harmonic transition-state theory on rev-vdW-DF2 run on surface decomposition of TaI₄* to TaI₃* + I* on the Si termination of TaSi₂(101̄2) (remark: this method missed its lab check on barriers; the surface itself rearranges) finished: log10 of the site-normalized backward rate constant in s⁻¹ at unit coverages, 300 °C = 7.9
harmonic transition-state theory on optB88-vdW//rev-vdW-DF2 run on N(CH₃)₂ + N₂H₄ → HN(CH₃)₂ + NH₂NH reaction with all species adsorbed on Hf/N-terminated HfN(100) (remark: the same calculation in rev-vdW-DF2 missed its lab check on barriers; the program warned about an electronic state; a lower minimum than the products' lies just after the saddle) finished: log10 of the site-normalized backward rate constant in s⁻¹ at unit coverages, 300 °C = 11.3
harmonic transition-state theory on r²SCAN+rVV10//rev-vdW-DF2 run on the reaction SiI2OC(CH3)(CHC(CH3)(O))* → acac* + SiI2* on Ni/Si-terminated NiSi(111), acac: acetylacetonate (remark: the same calculation in rev-vdW-DF2 missed its lab check on barriers; the surface itself rearranges; a bond is so stretched that an adsorbate may be little more than its pieces) finished: log10 of the site-normalized backward rate constant in s⁻¹ at unit coverages, 300 °C = 0.5
harmonic transition-state theory on RPBE//rev-vdW-DF2 run on SiH₃Cl(ads) → SiH₂Cl(ads) + H(ads) on MoSi₂(112) (tetragonal, Si termination, F precoverage 14.5 nm⁻²), slab cell with a surface area of 1.24 nm² (remark: the surface itself rearranges; the layer rearranges into a higher form than its reference, and a lower one may exist; the layer has a lower arrangement that the search missed; may include a further rebuilding of the surface) finished: log10 of the site-normalized backward rate constant in s⁻¹ at unit coverages, 300 °C = 2.3
harmonic transition-state theory on RPBE//rev-vdW-DF2 run on the reaction Ta(CH3)3Cl2* + AlI3* → Ta(CH3)3Cl* + AlClI3* on Al-terminated Al3Ta(110) (remark: a bond is so stretched that an adsorbate may be little more than its pieces; no saddle was found on the path; further bonds break past the saddle) finished: log10 of the site-normalized backward rate constant in s⁻¹ at unit coverages, 300 °C = 9.0
harmonic transition-state theory on optB88-vdW//rev-vdW-DF2 run on elementary step Mo(CH₂CHCHCH₂)* + * → Mo(CH₂CHCCH₂)* + H* on Mo(110) (remark: the same calculation in rev-vdW-DF2 missed its lab check on barriers; a bond is so stretched that an adsorbate may be little more than its pieces) finished: log10 of the site-normalized backward rate constant in s⁻¹ at unit coverages, 300 °C = 4.0
harmonic transition-state theory on RPBE//rev-vdW-DF2 run on CH₂NH₂* dissociation to CHNH₂* and H* on the Mo/N termination of β-Mo₂N(001) finished: log10 of the site-normalized backward rate constant in s⁻¹ at unit coverages, 300 °C = 7.0
harmonic transition-state theory on rev-vdW-DF2 run on the reaction BHCl* → BCl* + H* on Rh(211) (remark: this method missed its lab check on barriers) finished: log10 of the site-normalized backward rate constant in s⁻¹ at unit coverages, 300 °C = 8.4
harmonic transition-state theory on optB88-vdW//rev-vdW-DF2 run on the reaction AlI2* → AlI* + I* on Al/Co-terminated CoAl(110) (remark: the same calculation in rev-vdW-DF2 missed its lab check on barriers) finished: log10 of the site-normalized backward rate constant in s⁻¹ at unit coverages, 300 °C = 9.8
harmonic transition-state theory on r²SCAN+rVV10//rev-vdW-DF2 run on Ti(C₂H₅)Cl₃(ads) → TiCl₃(ads) + C₂H₅(ads) on Al₃Ti(110) with Al termination (remark: the same calculation in rev-vdW-DF2 missed its lab check on barriers; may include the slab's own magnetism) finished: log10 of the site-normalized backward rate constant in s⁻¹ at unit coverages, 300 °C = 10.1
harmonic transition-state theory on RPBE//rev-vdW-DF2 run on the reaction SiCl2F2* → SiClF2* + Cl* on Si-terminated PtSi(011) (axes b < a < c) finished: log10 of the site-normalized backward rate constant in s⁻¹ at unit coverages, 300 °C = -4.9, log10 of the reactive sticking probability at 300 °C = -12.0
harmonic transition-state theory on r²SCAN+rVV10//rev-vdW-DF2 run on the reaction Al(CH3)2BrCl* + TiBr3* → Ti(CH3)Br3* + Al(CH3)BrCl* on Al-terminated γ-TiAl(110) (remark: the same calculation in rev-vdW-DF2 missed its lab check on barriers; only an estimate, as no saddle converged; the slab's lower magnetic state isn't used; further bonds break past the saddle) finished: log10 of the site-normalized backward rate constant in s⁻¹ at unit coverages, 300 °C = 0.1
harmonic transition-state theory on r²SCAN+rVV10//rev-vdW-DF2 run on the reaction AlI3* + CuI* → AlI4* + Cu* on Al-terminated θ-CuAl2(001) (remark: the same calculation in rev-vdW-DF2 missed its lab check on barriers; an adsorbate has partly split; the surface itself rearranges; further bonds break past the saddle) finished: log10 of the site-normalized backward rate constant in s⁻¹ at unit coverages, 300 °C = 4.9
harmonic transition-state theory on RPBE//rev-vdW-DF2 run on elementary step CH₂C(CH)CH₂* + * → CH₂C(C)CH₂* + H* on Ru(101̄5) finished: log10 of the site-normalized backward rate constant in s⁻¹ at unit coverages, 300 °C = 5.8
harmonic transition-state theory on rev-vdW-DF2 run on surface reaction Ir(CH₂CHCH₂)₂_ads → Ir(CH₂CHCH₂)(CH₂CHCH)_ads + H_ads on IrAl(110), Al/Ir termination (remark: this method missed its lab check on barriers) finished: log10 of the site-normalized backward rate constant in s⁻¹ at unit coverages, 300 °C = 3.1
harmonic transition-state theory on optB88-vdW//rev-vdW-DF2 run on elementary step Al(CH₃)₃F* + * → Al(CH₃)₃* + F* on W(110) (remark: the same calculation in rev-vdW-DF2 missed its lab check on barriers; only an estimate, as no saddle converged) finished: log10 of the site-normalized backward rate constant in s⁻¹ at unit coverages, 300 °C = 11.5
harmonic transition-state theory on r²SCAN+rVV10//rev-vdW-DF2 run on reaction chd* → cyclo[CH2CHCHCHCHCH]* + H* on Si-terminated C49-TiSi2(021) (axes a < c < b), chd: 1,3-cyclohexadiene (remark: the same calculation in rev-vdW-DF2 missed its lab check on barriers; the surface itself rearranges) finished: log10 of the site-normalized backward rate constant in s⁻¹ at unit coverages, 300 °C = 3.6
harmonic transition-state theory on rev-vdW-DF2 run on Ni(tmeda)Cl₂ + AlCl₃ → Ni(tmeda)Cl + AlCl₄ with each species adsorbed on Al/Ni-terminated NiAl(110), tmeda: tetramethylethylenediamine (remark: this method missed its lab check on barriers; the path may rise further; only an estimate, as no saddle converged; further bonds break past the saddle) finished: log10 of the site-normalized backward rate constant in s⁻¹ at unit coverages, 300 °C = 4.2
harmonic transition-state theory on rev-vdW-DF2 run on the reaction NH3* + F* → NH2* + HF* on Al-terminated RuAl(100) (remark: this method missed its lab check on barriers) finished: log10 of the site-normalized backward rate constant in s⁻¹ at unit coverages, 300 °C = 10.5
harmonic transition-state theory on optB88-vdW//rev-vdW-DF2 run on SiH₃SiH₂SiH₂(ads) → SiH₂SiH₂(ads) + SiH₃(ads) on Mo₅Si₃(110) with Si termination (remark: the same calculation in rev-vdW-DF2 missed its lab check on barriers) finished: log10 of the site-normalized backward rate constant in s⁻¹ at unit coverages, 300 °C = 0.5
harmonic transition-state theory on RPBE//rev-vdW-DF2 run on TiSi(210) surface reaction SiBr₂Cl₂* → SiBrCl₂* + Br* (Si-terminated slab, cell edges b < c < a) (remark: the saddle is mainly another motion than the bond's breaking) finished: log10 of the site-normalized backward rate constant in s⁻¹ at unit coverages, 300 °C = -2.7, log10 of the reactive sticking probability at 300 °C = -9.1
harmonic transition-state theory on RPBE//rev-vdW-DF2 run on the reaction Ta(NH)Cl4* → Ta(HCl)NCl3* on N-terminated ε-TaN(10-11) (remark: the barrier may be too low, as DFT didn't follow the whole path; the barrier may be far too high, as the path may not begin at the reactant's lowest pose) finished: log10 kr (s⁻¹) for the reverse reaction at 300 °C = 1.4
harmonic transition-state theory on RPBE//rev-vdW-DF2 run on cleavage of one Al–Cl bond of Al(acac)Cl₂* to yield Al(acac)Cl* and Cl* on the Al/Rh-terminated (110) surface of RhAl, acac: acetylacetonate finished: log10 of the site-normalized backward rate constant in s⁻¹ at unit coverages, 300 °C = 6.1, log10 of the reactive sticking probability at 300 °C = -17.6
harmonic transition-state theory on RPBE//rev-vdW-DF2 run on reaction Al(MeCp)I* → AlI* + (MeCp)* on Al/Sc-terminated Al3Sc(111) finished: log10 of the site-normalized backward rate constant in s⁻¹ at unit coverages, 300 °C = 6.1